Simulation summary

r2SCAN gives the (110) facet of Ti₃Pb₂O₈ (C2/m, No. 12) (t_film = 10.6 Å) an electron affinity of 2.95 eV.
PBEsol predicts that the (001) facet of CrAsSe (P2₁3, No. 198) (t_film = 9.0 Å) has a net moment of 1.00 μB/atom.
r2SCAN gives the (100) facet of GaIn₄P₃As₂ (Imm2, No. 44) (t_film = 8.3 Å) an electron affinity of 3.83 eV.
r2SCAN+D4 predicts that Hg₂Cd₂SeTe₃ (Pm, No. 6) (remark: doubtful: it includes the strain energy of another functional's geometry) has an energy of formation of -0.37 eV/atom.
mBEEF predicts that the (110) facet of Pb₃SSeTe (P2₁/m, No. 11) (t_film = 7.7 Å) (remark: doubtful: it includes the strain energy of another functional's geometry) has a surface energy of 0.20 J/m2.
HSE06 gives In-site Ga (Ga_In) (4-fold site) in In₂ScS₄ (Imma, No. 74) (1 of 8 replaced) a density of states within about 0.4 eV of the Fermi level of 0.277 states/eV per atom.
r2SCAN gives MgV4S8 (F-43m) a lattice constant a of 9.869 Å.
PBEsol gives W substituting for Mn in L12 MnNi3 (Pm-3m) (1 in 8) a lattice constant a of 3.517 Å, a mean distance from the doped site to its 12 nearest neighbours of 2.491 Å and a change in volume per atom of 1.122 %.
r2SCAN predicts that the (100) facet of Rh₃W (I4/mmm, No. 139) (t_film = 7.6 Å) has a calculated band gap of 0.00 eV.
r2SCAN predicts that the (112̄0) facet of Zn₂PtCa (R3m, No. 160) (t_film = 8.7 Å) has a mean distance to the nearest neighbour of 2.641 Å, a distance between the film's outermost nuclei of 6.423 Å and a shortest distance between two atoms of 2.484 Å.
r2SCAN gives the (110) facet of GaZn₂Au (P4/mmm, No. 123) (t_film = 12.3 Å) a density of states within about 0.2 eV of the Fermi level of 0.247 states/eV per atom.
BEEF-vdW gives a neutral vacancy on the Al sublattice (V_Al) (13-fold site) in Al₄PtIr₃ (P4/mmm, No. 123) (32-atom host supercell) a density of states within about 0.4 eV of the Fermi level of 0.267 states/eV per atom.
TM gives the (110) surface of BeZnTe2 (I-42d) (10.3 Å film) (remark: doubtful: it includes the strain energy of another functional's geometry) a surface energy of 0.44 J/m2.
HSE06 predicts that the (110) surface of Rb2LiAlH6 (Fm-3m) (8.4 Å film) has an ionization energy of 4.89 eV.
PBEsol gives Pt₉Ti₂Zr (P3̄m1, No. 164) a volume of 15.2 Å³/atom.
r2SCAN gives Sn₂GaIn₉ (Pmmm, No. 47) (remark: doubtful: it includes the strain energy of another functional's geometry) an energy of formation of 0.05 eV/atom.